HSE06 run on monoclinic HfO2 in P21/c, N on O's site next to Si on Hf's site (remark: some electrons of N_O–Si_Hf(-3) may be the host's own; some electrons of Si_Hf(-2) may be the host's own) finished: binding energy (positive if they attract) (Fermi level at the conduction band's bottom) = -0.71 eV
r²SCAN+rVV10 with HSE06 band edges run on ScInTe3 in Cmc21, Te vacancy, site 4a at 0 0.06 0.75, in the growth that favours it most (remark: further charges may be stable) finished: formation energy with Fermi level at valence band top (charge +2) = 1.44 eV, formation energy with Fermi level at valence band top (charge +1) = 2.32 eV, formation energy with Fermi level at valence band top (charge 0) = 1.52 eV
r²SCAN with HSE06 band edges run on Co5Ta4As5 in I-4, substitutional phosphorus impurity at the arsenic site, 8g (0.09, 0.21, 0.75) finished: transition level above valence band (+2/+1) = 0.14 eV, transition level below conduction band (+2/+1) = 1.74 eV, transition level above valence band (+1/0) = 0.73 eV, transition level below conduction band (+1/0) = 1.15 eV
r²SCAN with HSE06 band edges run on SnMgCu2S4 in I-42m, magnesium-on-tin antisite defect, in the growth regime where the defect forms most readily (remark: further charges may be stable) finished: formation energy with Fermi level at valence band top (charge 0) = 2.68 eV, formation energy with Fermi level at valence band top (charge -1) = 2.76 eV, formation energy with Fermi level at valence band top (charge -2) = 3.29 eV
r²SCAN with HSE06 band edges run on Mg3TeO6 in R-3, substitutional carbon impurity at the oxygen site, Wyck. 18f, x/a = 0.03, y/b = 0.2, z/c = 0.4 (remark: further charges may be stable) finished: transition level above valence band (+4/+3) = 1.59 eV, transition level below conduction band (+4/+3) = 3.51 eV, transition level above valence band (+3/+2) = 1.72 eV, transition level below conduction band (+3/+2) = 3.38 eV, transition level above valence band (+2/+1) = 2.51 eV, transition level below conduction band (+2/+1) = 2.59 eV
PBE0 run on rutile SnO2 in P4_2/mnm, substitutional nitrogen impurity at the oxygen site adjacent to a substitutional gallium impurity at the tin site (remark: Ga_Sn–N_O(+4) may not be converged; N_O(+4) may not be converged; the host may rearrange around N_O(+4)) finished: binding energy (positive if they attract) (Ga_Sn(0) + N_O(+4) → Ga_Sn–N_O(+4)) = 4.48 eV
r2SCAN run on (10-10) WFeN2 surface in P6_3/mmc, N-terminated, with FeW beneath finished: outer atoms move out from slab middle (N) = -0.21 Å
r2SCAN run on zinc-blende SiGe in F-43m, C on Si's site next to interstitial H, an ordered alloy (remark: C_Si–H_i(+1) can rearrange into a lower defect; C_Si–H_i can rearrange into a lower defect; C_Si(0) can rearrange into a lower defect) finished: binding energy (positive if they attract) (C_Si(0) + H_i(+1) → C_Si–H_i(+1)) = 0.86 eV
r2SCAN run on HoAu2 in I4/mmm, (110) surface, ending in HoAu2 over HoAu2 finished: tensile surface stress averaged over directions = 1.7 N/m
r²SCAN+rVV10 run on CeTeCl in Pnma, (101) surface, ending in Cl over Ce, from the bulk band edges finished: ionization energy = 5.13 eV
r²SCAN with HSE06 band edges run on LaSi2P6 in Cmc21, S on P's site, site 8b at 0.21 0.12 0.04, in the growth that favours it most finished: formation energy with Fermi level at valence band top (charge +1) = 0.32 eV, formation energy with Fermi level at valence band top (charge -1) = 2.85 eV
r2SCAN run on (121) AlHo2Si2 surface in Immm, Ho-terminated, with Si beneath finished: surface energy = 1.25 J/m2
r²SCAN with HSE06 band edges run on BaSi6ON8 in Imm2, vacancy on the nitrogen sublattice, Wyck. 4c, x/a = 0.23, y/b = 0, z/c = 0.44 (remark: further charges may be stable) finished: transition level above valence band (+1/0) = 3.71 eV, transition level below conduction band (+1/0) = 1.92 eV, transition level above valence band (0/-1) = 3.90 eV, transition level below conduction band (0/-1) = 1.73 eV, transition level above valence band (-1/-2) = 4.92 eV, transition level below conduction band (-1/-2) = 0.70 eV
HSE06 run on ZnTe in F-43m, Cl on Te's site next to a vacancy of Zn (remark: shallow levels aren't counted) finished: highest stable charge = 1 e, lowest stable charge = -1 e
r²SCAN+rVV10 with HSE06 band edges run on Sr3TeS2 in Immm, vacancy on the strontium sublattice, 4i Wyckoff site with reduced coordinates (0, 0, 0.32) (remark: further charges may be stable) finished: unpaired electrons (charge +2) = 0.00, unpaired electrons (charge -1) = 1, unpaired electrons (charge -2) = 0.00
HSE06 run on (20-1) RuSrO3 surface in Cm, Sr-terminated, with O beneath, from the bulk band edges finished: ionization energy = 3.12 eV